{"compound": "nitrogen on the oxygen site near the interface of a-Al2O3 on a-In3GaZn2O8", "system": "a-In3GaZn2O8 side, 2.4 Å from interface 1, local coordination 2 Ga + 1 Zn", "method": "HISS", "remark": "one site in one model; shallow levels aren't counted; includes a wider rearrangement of the stack; a more oxidized form may be more stable; its depth differs with its charge", "energetically favored charge state with the Fermi level at the top of the valence band of amorphous In3GaZn2O8 [e]": 5, "equilibrium defect charge in the n-type limit, E_F = E_C of amorphous In3GaZn2O8 [e]": -1}